α-Al2O3(0001) bearing 15.3 bridging OH per nm² (hydroxylated), reaction O-H* + O-Al(NMe2)2* → (O)2Al(NMe2)* + HNMe2 (later ligand exchange; following O-H* + Al(NMe2)3 → O-Al(NMe2)2* + HNMe2; the grafted Al is bonded to one O and one OH of the surface), 1.37 nm² surface cell by HSE06-D3(BJ)//r2SCAN+rVV10 => computed energy gap of the unreacted thin slab including surface states 4.31 eV, E_HOMO (slab, vs. vacuum, before reaction) -5.13 eV, energy of the slab's lowest unoccupied state relative to the vacuum level before reaction -0.82 eV, computed HOMO–LUMO gap of the thin slab at the TS (including surface states) 4.35 eV, computed gap between the highest occupied and lowest unoccupied levels of the reacted thin slab (surface states included, any gaseous product removed) 4.37 eV, ε_HOMO of the product slab relative to the vacuum level after removal of any volatile product -5.29 eV